Simulation summary

- BeF6LuTl (space group P2_1/m, no. 11): DFT (r2SCAN) Be–F nearest-neighbor distance 1.53 angstrom, Lu–F nearest-neighbor distance 2.20 angstrom, Tl–F nearest-neighbor distance 2.80 angstrom
- CrZrTe4 (space group P2/m): r2SCAN+rVV10 Cr–Te nearest-neighbor distance 2.74 angstrom, Zr–Te nearest-neighbor distance 2.86 angstrom
- Ga2Hf2Rh (space group P4/mbm, no. 127): DFT (r2SCAN) dNN(Ga–Ga) 2.48 angstrom, Rh–Ga nearest-neighbor distance 2.55 angstrom, Hf–Ga nearest-neighbor distance 2.69 angstrom
- Te5Ti (space group Cm, no. 8): r2SCAN+rVV10 Ti–Te nearest-neighbor distance 2.84 angstrom, dNN(Te–Te) 2.85 angstrom